{"compound": "ZrCoGe", "space_group": "Pnma", "system": "(001) in-plane biaxial strain of +1%, no out-of-plane cell relaxation", "method": "r2SCAN meta-GGA", "theoretical E_gap [eV]": 0.0}
{"compound": "Zr3Ti3GaBi2", "space_group": "P-62m", "method": "DFT (PBEsol)", "density of states within about 0.2 eV of the Fermi energy [states/eV per atom]": 0.368}
{"compound": "CaCuO2", "space_group": "P21/m", "system": "at 2 GPa", "method": "CHGNet 0.3.0 (machine-learned potential)", "mean atomic volume [Å3/atom]": 13}
{"compound": "Ca4Sb2S", "space_group": "I-42d", "method": "DFT (PBEsol)", "mean atomic volume [Å3/atom]": 27}
{"compound": "CdSnAs2", "space_group": "Ama2", "method": "r²SCAN+D3(BJ)", "enthalpy of formation [eV per atom]": -0.1, "experimental value": "CdSnAs2 (I-42d): formation enthalpy -60.7 kJ/mol, or -0.157 eV/atom"}
{"compound": "SrZnSi2O6", "space_group": "R-3", "method": "DFT (PBEsol)", "remark": "without LO-TO splitting", "top zone-centre optical mode [cm^-1]": 767}
{"compound": "epsilon-Ti2N", "space_group": "P42/mnm", "method": "mBEEF", "density of states within about 0.2 eV of the Fermi energy [states/eV per atom]": 0.464}
{"compound": "TiTa7", "space_group": "P4/mmm", "system": "-1% uniaxial strain along [001]", "method": "PBEsol+DMFT", "maximum long-time d-shell magnetic moment in the paramagnetic phase [Bohr magnetons]": 0.292, "max. d-shell μ_inst [Bohr magnetons]": 1.629, "quasiparticle mass renormalisation": 1.052}
{"compound": "ordered PbSe0.5Te0.5", "system": "nanosheet", "method": "DFT-LDA", "remark": "doubtful", "electron affinity χ [eV]": 3.7}
{"compound": "Ga4P3N", "space_group": "Pm-3m", "method": "r2SCAN meta-GGA", "bulk elastic modulus [GPa]": 112}
{"compound": "Mg2ZnHg3O6", "space_group": "C2/m", "method": "HSE06 hybrid DFT", "remark": "doubtful", "CBM effective mass [mₑ]": 0.41}
{"compound": "Si2H4O2SSe", "space_group": "Pc", "method": "HSE06+D3", "mean atomic volume [Å3/atom]": 15}
{"compound": "Hf3Zr3PtCu", "space_group": "R3", "method": "r2SCAN meta-GGA", "mass density [g cm⁻³]": 11.20, "mean NN distance [Å]": 2.772, "a-axis lattice constant [Å]": 7.649, "unit cell dimension c [Å]": 9.371, "average nearest-neighbor distance at the 12-coordinate Cu site [Å]": 3.026}
{"compound": "TaW3Se8", "space_group": "P-6m2", "system": "+1.6% equibiaxial strain in (0001)", "method": "DFT-LDA", "density of states within about 0.4 eV of the Fermi energy [states/eV per atom]": 0.208}
{"compound": "EuHgPb", "space_group": "P63mc", "method": "DFT-LDA", "density of states within about 0.2 eV of the Fermi energy [states/eV per atom]": 0.816, "near-EF spin polarization [%]": 79.70, "maximum spin magnetic moment on a single atom [Bohr magnetons]": 6.783}
{"compound": "NbSnPtS6", "space_group": "P3m1", "system": "at 1 GPa", "method": "TM", "density of states within about 0.2 eV of the Fermi energy [states/eV per atom]": 0.267}
{"compound": "La3Ga", "space_group": "P4/mmm", "method": "HSE06 hybrid DFT", "remark": "doubtful: it relaxed to a cell whose proportions differ from the given one's by over 8%; without LO-TO splitting", "top zone-centre optical mode [cm^-1]": 126}
{"compound": "Ir3RuS8", "space_group": "R-3", "method": "MS0", "remark": "doubtful: it includes the strain energy of another functional's geometry", "enthalpy of formation [eV per atom]": -0.3}
{"compound": "LaRhGa4Si2", "space_group": "P4/mmm", "method": "DFT (PBEsol)", "density of states within about 0.2 eV of the Fermi energy [states/eV per atom]": 0.349, "shear modulus (VRH average) [GPa]": 38.15, "Young's modulus (Voigt–Reuss–Hill average) [GPa]": 101.8, "elastic stiffness constant C11 [GPa]": 148.9, "elastic stiffness constant C12 [GPa]": 78.72, "elastic stiffness constant C13 [GPa]": 78.39}
{"compound": "Cd3CaO4", "space_group": "Cmmm", "system": "+1% biaxial strain in the (001) plane", "method": "optB88-vdW", "mean atomic volume [Å3/atom]": 14}
{"compound": "FePd6Cu", "space_group": "P4/mmm", "method": "DFT-LDA", "lowest zone-center optical phonon frequency (negative if imaginary) [cm^-1]": 108.4}
{"compound": "YScIn2N4", "space_group": "I-4m2", "method": "DFT (PBEsol)", "E_onset (α = 10 μm⁻¹) [eV]": 2.512, "optical reflectance for 589 nm light [%]": 31.96, "index of refraction n for 589 nm light": 3.589, "imaginary part of the refractive index at 589 nm": 0.200, "index of refraction n for 193 nm light": 1.886, "imaginary part of the refractive index at 193 nm": 1.963}
{"compound": "SrAuSn3", "space_group": "I4mm", "method": "PET-OMat-S (machine-learned potential)", "remark": "without LO-TO splitting", "top zone-centre optical mode [cm^-1]": 167}
{"compound": "Zr3O", "space_group": "P6322", "system": "-1% equibiaxial strain in (0001)", "method": "SevenNet-l3i5 (machine-learned potential)", "total energy per atom referenced to zero strain [meV per atom]": 1.905, "half-trace of the in-plane stress tensor (compression negative) [GPa]": -1.689}